First-principles data

r²SCAN on HSE06 geometries gives the (Sn_{In} + V_{In}) complex in bixbyite In₂O₃ (space group Ia-3) (charge -1, spin 1/2, on the In site with 6 O at a mean 2.18 Å and the In site with 6 O at a mean 2.19 Å, about C1 symmetry, nucleus: In with 6 O at 2.12 to 2.23 Å, 4.7 Å from the atom with the most spin) (remark: this charge is never the stable one; the sign means little, as η is near 1) a quadrupole coupling eQVzz/h of ¹¹⁵In of -107 MHz.
DD-PBE0 on HSE06 geometries predicts that the (N_{O} + V_{Zn}) complex in InGaZnO₄ (space group P2/m) (Ga and Zn ordered in rows, charge -2, spin 1/2, on the O site with 2 Ga and 2 Zn at a mean 2.03 Å, about Cs symmetry, nucleus: In with 6 O at 2.14 to 2.23 Å, 3.1 Å from the atom with the most spin) has a quadrupole coupling eQVzz/h of ¹¹⁵In of 154 MHz and a net spin on the atom (in its Voronoi cell) of 0.000 electrons.